| compound | case | method | remark | trap level Et(+1/-1) referenced to EV of orthorhombic Hf0.5Zr0.5O2 [eV] |
|---|---|---|---|---|
| interstitial H near the interface of orthorhombic Hf0.5Zr0.5O2(100) on amorphous SiO2 | 4.1 Å into the orthorhombic Hf0.5Zr0.5O2 from interface 2, bonded to 1 O at charge +1, bonded to 1 Hf + 2 Zr at charge -1 | TASK | one site in one model; its depth differs with its charge; the same calculation in HSE06 missed its lab check | 3.66 |